Computed values

Formula & System & Theory & Remark & Result \\
\hline
reaction C2H4* → 2 CH2* on Si-terminated MnP-type RhSi(011) (axes b < a < c) & - & RPBE//rev-vdW-DF2 & not checked against measurements & ΔEr (each adsorbed species calculated separately) 0.75 eV \\
clean (111) surface of copper & reaction HfCl4 → HfCl3* + Cl*, cell footprint 0.88 nm² & rev-vdW-DF2//r2SCAN+rVV10 & not checked against measurements & reaction energy with the products still adsorbed, referenced to the separated reactants -0.71 eV \\
reaction HCl* → Cl* + H* on Si-terminated CoSi2(111) precovered with 5.4 SiCl per nm² & 1.12 nm² of surface per periodic cell & rev-vdW-DF2 & not checked against measurements & ΔEr (each adsorbed species calculated separately) -0.63 eV \\
SiH₃SiH₂SiH₂* → SiH₃SiH₂* + SiH₂* on Co/Si-terminated CoSi(100) & - & r2SCAN+rVV10//rev-vdW-DF2 & not checked against measurements; an adsorbate has partly split; the slab's lower magnetic state isn't used & ΔEr (each adsorbed species calculated separately) -0.03 eV \\
surface reaction HCl(ads) → Cl(ads) + H(ads) on Al-terminated RuAl(100) & - & rev-vdW-DF2 & not checked against measurements & ΔEr (each adsorbed species calculated separately) -1.83 eV \\
H-free a-SiO_xC_y with 9 at.% C (cell composition Si₄₂C₁₀O₆₄) & reaction Si-O + HCl → Si-Cl + H-O of one molecule with one Si-O bond, site selected as typical, Si–O distance 1.67 Å, first shell of 3 O and 1 C for the attacked Si and 2 Si for the leaving O, Si–O–Si = 131° & r2SCAN+rVV10 & this method missed its lab check on reaction energies; the glass is a bond-switching model & ΔEr with respect to the isolated gas molecule and the empty glass host (exothermic if < 0) 0.45 eV \\
bond cleavage in Mo(NH₃)F* yielding Mo(NH₃)* and F* on the Mo/N-terminated (001) facet of β-phase Mo₂N & - & RPBE//rev-vdW-DF2 & this method puts whole depositions too far uphill & ΔEr (each adsorbed species calculated separately) 0.14 eV \\
dissociation of adsorbed MoOF₄ into adsorbed MoF₄ and O on O-precovered Mo(110) (8.0 O atoms per nm²) & 1.12 nm² of surface per periodic cell & RPBE//rev-vdW-DF2 & this method puts whole depositions too far uphill; the layer rearranges into a higher form than its reference, and a lower one may exist & ΔEr (each adsorbed species calculated separately) -0.65 eV \\
Si(100)-(2×1), with one H on each dimer atom & reaction Si-H* + MoCl5 → Si-Cl* + MoHCl4 at a full inhibitor layer of butylphosphonic acid (bound by BuPO3H2 + H* → PC4H10O3* + H2; 5.1 per nm²), less one molecule per cell,, 1.18 nm² cell & r2SCAN+rVV10 & not checked against measurements & reaction energy with the products still adsorbed, referenced to the separated reactants -0.48 eV; reaction energy between isolated reactants and isolated products 0.52 eV \\
bare W(110) & reaction C4H9* + H2 → C4H10 + H* at a full inhibitor layer of butanethiol (bound by BuSH → C4H9* + S* + ½ H2; 2.7 per nm²), 1.48 nm² cell & rev-vdW-DF2//r2SCAN+rVV10 & r2SCAN+rVV10 missed its lab check on layers' densities and losses & reaction energy with the products still adsorbed, referenced to the separated reactants -0.83 eV; reaction energy between isolated reactants and isolated products -0.35 eV; desorption energy of the gaseous by-product 0.48 eV \\
CH₃C(O)CHC(CH₂)O_ad → CH₃CCHC(CH₂)O_ad + O_ad on the (010) facet of ScSi terminated by both Sc and Si (axis lengths c < a < b) & - & RPBE//rev-vdW-DF2 & not checked against measurements; the program warned about an electronic state & ΔEr (each adsorbed species calculated separately) 0.13 eV \\
reaction Ru(chd)(CO)3* → Ru(cyclo[CH2CHCHCHCHCH])(CO)3* + H* on Ru(0001) precovered with 10.1 O per nm² & 1.59 nm² cell, chd: 1,3-cyclohexadiene & RPBE//rev-vdW-DF2 & this method puts whole depositions too far uphill & ΔEr (each adsorbed species calculated separately) -0.32 eV \\
reaction Ti(C6H6)2* → Ti(cyclo[CCHCHCHCHCH])(C6H6)* + H* on Si-terminated C49-TiSi2(021) (axes a < c < b) & - & r2SCAN+rVV10//rev-vdW-DF2 & this method puts whole depositions too far uphill & ΔEr (each adsorbed species calculated separately) -1.56 eV \\
reaction MoH2(cyclo[CCHCHCHCH])(Cp)* → MoH2(Cp)* + cyclo[CCHCHCHCH]* on Si-terminated Mo3Si(110) & - & optB88-vdW//rev-vdW-DF2 & this method puts whole depositions too far uphill & ΔEr (each adsorbed species calculated separately) -0.02 eV \\
clean Si(001)-2×1 whose outermost atomic layer is Ge & reaction As (adatom) + Ge (top layer) → As (top layer) + Ge (adatom) (an adatom's exchange into the top layer), cell cross-section 2.36 nm² parallel to the surface & r2SCAN+rVV10 & not checked against measurements & reaction energy ΔE -0.22 eV; reaction energy to the product, at the best site found -0.31 eV \\
hydroxylated monoclinic ZrO₂ (1̄11) surface with a bridging OH density of 4.5 nm⁻² & reaction O-H* + Ru(dmpd)2 → O-Ru(dmpd)* + Hdmpd (Ru(dmpd)2 = bis(2,4-dimethylpentadienyl)ruthenium), cell footprint 1.33 nm² & optB88-vdW//r2SCAN+rVV10 & not checked against measurements & reaction energy with the products still adsorbed, referenced to the separated reactants -0.68 eV; reaction energy between isolated reactants and isolated products 0.71 eV; reaction energy from the separated reactants to the separated products, with the surface annealed -0.06 eV; desorption energy of the gaseous by-product 1.39 eV \\
the reaction CH3NH* → CH3* + NH* on Al-terminated γ-TiAl(110) & - & rev-vdW-DF2 & not checked against measurements & ΔEr (each adsorbed species calculated separately) -0.43 eV \\
a-SiO₂ (4.1 OH/nm²) & reaction [C5H9O2]* + MoCl5 → Cl* + [C5H9O2]MoCl4 at a full inhibitor layer of pivalic acid (bound by tBuCOOH + OH* → C5H9O2* + H2O; 2.8 per nm²), less one molecule per cell,, cell footprint 1.45 nm² & r2SCAN+rVV10 & not checked against measurements; one patch of a glass that a learned potential made; the slab has a lower form & reaction energy with the products still adsorbed, referenced to the separated reactants -0.27 eV; reaction energy between isolated reactants and isolated products 0.00 eV \\
the reaction CHCHC* → CCHC* + H* on Rh(111) precovered with 4.0 I per nm² & 1.01 nm² cell & rev-vdW-DF2 & not checked against measurements & ΔEr (each adsorbed species calculated separately) 0.34 eV \\
alpha-AlF₃ (011̄2), 5-fold coordinated site & ligand transfer F* + SiHCl(CH3)2 → Cl* + SiHF(CH3)2, which hands Cl to a top Al atom (originally bonded to 5 F), simulation cell with a 1.92 nm² cross-section parallel to the surface & HSE06-D3(BJ)//r2SCAN+rVV10 & not checked against measurements; the ligand ends on another atom & ΔE (separated reactants → separated products) -0.05 eV; product desorption energy 0.80 eV \\
reaction Ni(Cp)* → Ni(cyclo[CCHCHCHCH])* + H* on Ni/Si-terminated NiSi(111) & - & RPBE//rev-vdW-DF2 & this method puts whole depositions too far uphill & ΔEr (each adsorbed species calculated separately) -0.04 eV \\
reaction Ti(N(CH3)2)2(Cp)* → Ti(N(CH3)2)(Cp)* + N(CH3)2* on Si-terminated TiSi(210) (axes b < c < a) & - & optB88-vdW//rev-vdW-DF2 & this method puts whole depositions too far uphill & ΔEr (each adsorbed species calculated separately) -0.09 eV \\
NH₂/NH-terminated amorphous Si₃N₄ (4.3 NH₂/nm², 4.3 NH/nm²) & reaction N-H* + Ru(dmpd)2 → N-Ru(dmpd)* + Hdmpd (Ru(dmpd)2 = bis(2,4-dimethylpentadienyl)ruthenium) at a full inhibitor layer of acetic acid (bound by AcOH + NH2* → C2H3O2* + NH3; 4.3 per nm²), cell footprint 1.16 nm² & HSE06-D3(BJ)//r2SCAN+rVV10 & not checked against measurements; a spectator ligand has slipped on or left its metal; its edge-sharing tetrahedra may be unusually reactive; one patch of a glass that a learned potential made; the slab has a lower form & reaction energy with the products still adsorbed, referenced to the separated reactants 2.43 eV \\
Ti(0001) with 0.8 F per nm² on its terrace & etch step *TiF2 + *F → TiF3(g) (the Ti is an adatom, and takes F from the terrace), 1.19 nm² cell & rev-vdW-DF2//r2SCAN+rVV10 & not checked against measurements; its electronic state is in doubt; r2SCAN+rVV10's magnetism here may be an artefact; the open-shell product is less sure & ΔE to the separated products 4.32 eV; product desorption energy 3.77 eV \\